Crystal & Symmetry & Case & Functional & Result \\
\hline
ZrTiAg intermetallic & #107 & (110) facet, 8.7 Å thick & DFT (r2SCAN) & density of states within about 0.2 eV of the Fermi energy 1.308 states/eV per atom \\
PdNiCu2 intermetallic & #166 & - & DFT (LDA) & density of states within about 0.2 eV of the Fermi energy 0.723 states/eV per atom; average Fermi velocity 4.127 10⁵ m/s; highest spin moment of any atom 0.000 μ_B \\